r²SCAN+U gives La3Mn2O14Sb3 (space group R-3m) a bulk modulus of 163 GPa.
r²SCAN gives O8SrTe3 (space group P42/m) a bulk modulus of 97 GPa.
r²SCAN+rVV10 predicts that Cd5Te4S (space group Imm2) has a bulk modulus of 45 GPa.
r²SCAN gives AlIr3Y2 (space group R-3m) a bulk modulus of 172 GPa.
r²SCAN predicts that orthorhombic perovskite neodymium scandate has a bulk modulus of 174 GPa.
r²SCAN+rVV10 gives AsS6Sb3 (space group Pmc21) a bulk modulus of 28 GPa.
r²SCAN predicts that Ba8Nb7O24 (space group P-3m1) has a bulk modulus of 141 GPa.
r²SCAN predicts that RuSSe (space group P213) has a bulk modulus of 164 GPa.
r²SCAN predicts that Ba3Si6O12N2 (space group P-3) has a bulk modulus of 78 GPa.
r²SCAN+rVV10 predicts that HfTa2Te6 (space group C2/m) has a bulk modulus of 31 GPa.
GGA-PBEsol gives Hf2Cr2C3 (space group C2/m) a bulk modulus of 232 GPa.
r²SCAN gives Al5Au3Y2 (space group Ibam) a bulk modulus of 107 GPa.
r²SCAN gives VSbO4 (space group I41md) a bulk modulus of 218 GPa.
r²SCAN+rVV10 gives AlNi2Sc (space group Fm-3m) a bulk modulus of 148 GPa.
r²SCAN+rVV10 predicts that Ga4Ge4La3 (space group P2/m) has a bulk modulus of 71 GPa.
r²SCAN gives PRuTm (space group P-62m) a bulk modulus of 167 GPa.